DFT results

Formula; Space group; Functional; Remark; Energy of mixing from TiSnS2Se2 and TiSnTe2Se2 in the C2 structure [meV/atom]
Ti2Sn2Te3SSe4; P1; HSE06; doubtful: it includes the strain energy of another functional's geometry; 3.150
TiSnTeSSe2; P1; r²SCANh; doubtful: it includes the strain energy of another functional's geometry; 2.985